DFT results

compound, space group, case, theory, remark, substitutional energy [eV]
Sr2TlSbO6, R-3, "Ge substituting for Tl, 1 in 4", PBEsol, -, -2.20
Hf3Zn3N, Fd-3m, "Sr substituting for Hf, 1 in 12", r2SCAN, -, 2.44
famatinite (Cu3SbS4), -, "Al-on-Sb substitution, site fraction 1/4", PET-OMat-S (machine-learned potential), -, -2.33
Hf2Zr3C2N3, R3m, "B-on-C substitution (next to 3 Hf and 3 Zr), site fraction 1/8", r²SCAN+SOC, doubtful: it includes the strain energy of another functional's geometry, 1.30